Simulation summary

When a neutral iridium vacancy defect (VIr) in PtIrSc2 (space group Cmmm) (32-atom supercell, elemental reference states) is calculated with r2SCAN+SOC (remark: doubtful: it includes the strain energy of another functional's geometry), the defect formation enthalpy ΔHf is 1.61 eV.
We ran r2SCAN+rVV10 on a neutral copper interstitial defect (Cu_i) in Mg2CaS3 (space group Immm) (30-atom supercell, elemental reference states) and found that its defect formation enthalpy ΔHf is 3.48 eV.
When a neutral aluminum vacancy defect (VAl) (site 2 of 2) in Al2FeBiO6 (space group R3) (40-atom supercell, elemental reference states) is calculated with optB88-vdW (remark: not the ground state; doubtful: it includes the strain energy of another functional's geometry), the defect formation enthalpy ΔHf is 8.66 eV.
When a neutral nickel vacancy defect (VNi) in NiRh3B2 (space group C2/m) (36-atom supercell, elemental reference states) is calculated with DFT (PBEsol), the defect formation enthalpy ΔHf is 0.68 eV.
We ran PET-OMAD-S (machine-learned potential) on neutral interstitial nitrogen (N_i) in InZr4GeN2 (space group P-6m2) (32-atom supercell, elemental reference states) and found that its defect formation enthalpy ΔHf is 0.01 eV.
When a neutral scandium vacancy defect (VSc) (next to 8 Au and 6 In) in InAu3Sc2 (space group P-3m1) (36-atom supercell, elemental reference states) is calculated with hybrid DFT (HSE06) (remark: doubtful: it includes the strain energy of another functional's geometry), the defect formation enthalpy ΔHf is 2.68 eV.
When a neutral lanthanum antisite on the gold site (LaAu) (next to 3 Au) in CuAu3La2 (space group Pmm2) (24-atom supercell, elemental reference states) is calculated with r2SCAN+SOC (remark: doubtful: it includes the strain energy of another functional's geometry), the defect formation enthalpy ΔHf is 1.84 eV.
When a neutral niobium antisite on the titanium site (NbTi) (site 2 of 2) in MoNbTi6C4 (space group R3m) (24-atom supercell, elemental reference states) is calculated with DFT (r2SCAN), the defect formation enthalpy ΔHf is 0.41 eV.
We ran optB88-vdW on a neutral tin vacancy defect (VSn) (site 2 of 3) in Sn3Ti2SSe9 (space group P1) (30-atom supercell, elemental reference states) (remark: doubtful: it includes the strain energy of another functional's geometry) and found that its defect formation enthalpy ΔHf is 2.71 eV.
When a neutral O vacancy (4-fold site) in Ac2O3 (space group P-3m1) (30-atom cell, Ac-rich) is calculated with MACE-MPA-0+D3(BJ) (machine-learned potential), the defect formation enthalpy ΔHf is 0.57 eV.
When a neutral boron vacancy defect (VB) in Ir5Sc2B4 (space group Fmmm) (33-atom supercell, elemental reference states) is calculated with DFT (r2SCAN), the defect formation enthalpy ΔHf is 1.07 eV.
When a neutral Ag-on-Au antisite (next to 1 Ag and 7 In) in Au3Ag2In4 (space group P3m1) (36-atom cell, from the pure elements) is calculated with DFT (PBEsol), the defect formation enthalpy ΔHf is 0.65 eV.